| crystal | symmetry | case | functional | remark | result |
|---|---|---|---|---|---|
| α-cristobalite SiO$_{2}$(101) at a hydroxyl coverage of 4.9 nm⁻² (one OH per silanol Si) | - | reaction O-Zr(C5H5)(NMe2)2* + H → O-Zr(C5H5)(NMe2)(NMeCH2)* + H2 (hydrogen abstraction by a radical; following O-H* + ZrCp(NMe2)3 → O-Zr(C5H5)(NMe2)2* + HNMe2; the grafted Zr is bonded to one O of the surface), 1.63 nm² supercell | r2SCAN+rVV10 | not checked against measurements | transition-state energy above the adsorbed reactants 0.00 eV; TS energy relative to isolated reactants -0.07 eV; backward activation energy from the adsorbed product complex 0.71 eV; overall energy barrier including desorption (largest rise from any state to a subsequent one) 0.05 eV |
| amorphous InGaZnO$_{4}$ cooled from the melt at 270 K/ps | - | O atom (bonded to 3 In and 1 Zn; 2.98 Å from the defect) at interstitial H (charge +1; as a hydroxyl; nearest metals In at 2.7 Å, Zn at 2.8 Å, In at 2.8 Å, In at 3.1 Å and In at 3.1 Å) | LAK on r2SCAN geometries | such values missed their lab check; a learned potential made the glass; includes a lasting rearrangement of the glass; the sign means little, as η is near 1 | ¹⁷O quadrupole coupling C_Q (eQV_zz/h) -1.65 MHz |
| gas-phase dissociative electron attachment e⁻ + Mo(iPrCp)2H2 → Mo(iPrCp)2H⁻ + H | - | - | PBE0-D3(BJ)//ωB97X-D3(BJ) | not checked against measurements | thermochemical threshold at 0 K 2.03 eV |
| Si(110) at 1 ML H coverage (one H on every top-layer Si) | - | reaction Si-H* + Si2H6 → Si-SiH2(SiH3)* + H2, 1.25 nm² supercell | r2SCAN+rVV10 | - | length of the new Si-Si bond in the product 2.37 Å |
| YAG (Y3Al5O12) | Ia-3d | S on O's site | DD-RSH-CAM | this charge state isn't settled | r$_{min}$(S–Al), charge state q = -1 2.11 Å; sulfur displacement from the lattice site in the -1 charge state 0.17 Å |
| unmodified ruthenium (0001) | - | ordered monolayer of the alcohol C8H18O (R-OH → RO* + ½ H2, R = octyl), 2-molecule cell, 4.54 molecules/nm² | r2SCAN+rVV10 on rev-vdW-DF2 geometries | this kind of calculation missed its lab check; such changes were mostly too negative | work function shift ΔΦ on coating -1.67 eV |
| wurtzite GaN with Li on 12.5% of the cation sites and Zr on 25% of the cation sites | - | stress-free, one quasi-random Ga30Zr12Li6N48 cell | DFT-r2SCAN | not checked against measurements | electromechanical coupling coefficient k_t² 20.8 % |
| gas-phase protolysis Ir(C2H4)2Cp + CH3OH → Ir(C2H4)2(CH3O) + CpH | - | - | r2SCAN-D4//ωB97X-D3(BJ) | the same calculation in ωB97M-V missed its lab check on transition metals' reaction enthalpies | heat of reaction ΔH at 298 K 173.8 kJ/mol |
| AlHCl* dissociation to AlCl* + H* at the (0001) surface of cobalt | - | - | optB88-vdW//rev-vdW-DF2 | this method puts whole depositions too far uphill | ΔE$_{rxn}$ (species adsorbed separately) -0.76 eV |
| amorphous In-Ga-Zn oxide (In:Ga:Zn = 2:1:1) | - | O atom (bonded to 2 In, 1 Ga and 1 Zn at 1.96 to 2.18 Å), defect-free, quenched sample 6 | r2SCAN with semicore states | such values missed their lab check; a learned potential made the glass | ¹⁷O quadrupole coupling C_Q (eQV_zz/h) 1.60 MHz |
| the reaction MoCl4(g) + 2/3 B2H6(g) → Mo(s) + 4/3 BCl3(g) + 2 H2(g) | - | - | ωB97M(2) with measured sublimation enthalpies | the same calculation in ωB97M-V missed its lab check | change in enthalpy on reaction, ΔH, at 298 K -2.24 eV |
| boron incorporated at one aluminum lattice site in the surface plane of Al-terminated gamma-phase TiAl(110) | - | Miller indices refer to the four-atom cell | r2SCAN+rVV10 on rescaled rev-vdW-DF2 geometries | the same calculation in rev-vdW-DF2 missed its lab check on pure metals; the slab may have a lower magnetic state | substitution energy of B for Al (B referenced to gas-phase BH$_{3}$ minus 3/2 H$_{2}$, Al to solid Al) 0.05 eV; energy change on moving the impurity to this site from an equivalent site 5.5 Å below the surface -0.64 eV |
| monoclinic HfO$_{2}$ | P2$_{1}$/c, monoclinic | Ir$_{i}$ defect, N↑ − N↓ equivalent to 1 μB at q = 0 and 0 μB at q = -1, higher-lying local minimum at q = -1 | DFT-HSE06 | one charge is never the lowest (negative U); the host also self-traps holes; such energies were too low in their lab check | E$_{em}$^vert (h⁺ capture, initial q = -1) 2.72 eV; vertical optical transition energy for hole ionization at q = 0 5.37 eV |
| extra O atom at an interstitial site in an m-ZrO$_{2}$(010) stack between TiN(001) electrodes that already holds 5.5 more O per nm² | - | host: monoclinic ZrO$_{2}$, distance from electrode surface plane: 4.3 Å at interface 1, defects per unit area: 9.2×10¹³ cm⁻² | DFT-HSE06 | one site in one model; the defect moves or rebonds away from this site | electron transfer to the electrode from the defect (QTAIM/Bader), number of electrons -1.01; shortest bond distance from the O atom, to a neighboring Zr 2.07 Å; net Bader charge of the O atom -1.35 e |
| hydroxylated monoclinic ZrO$_{2}$($\bar{1}$11) facet bearing 4.5 bridging OH groups per square nanometer | - | reaction Ru(dmbd)(CO)3 → RuC9H10O3* (in which its C bonds to the surface's O; Ru(dmbd)(CO)3 = tricarbonyl(2,3-dimethylbutadiene)ruthenium), supercell area 1.33 nm², p$_{gas}$ = 10 Pa | transition-state theory on r2SCAN+rVV10 | this method missed its lab check on sticking probabilities; the product can fall back, so it assumes a further step that takes 1 s; with estimated vibrations | log₁₀ of the net reaction rate per surface site (s⁻¹) at 150 °C, side reactions ignored -6.7; log₁₀ of the net reaction rate per surface site (s⁻¹) at 250 °C, side reactions ignored -8.6; log₁₀ of the net reaction rate per surface site (s⁻¹) at 350 °C, side reactions ignored -9.8; log₁₀ of the net reaction rate per surface site (s⁻¹) at 450 °C, side reactions ignored -10.7 |
| nitrogen incorporated in place of oxygen in an amorphous In-Ga-O network (In-to-Ga ratio of 1 to 1) | - | q = 0, d(N–Ga) = 1.89 Å, d(N–In) = 2.13, 2.13 Å | DFT-r2SCAN | a learned potential made the glass | net atomic charge of that N from Bader analysis -1.11 e |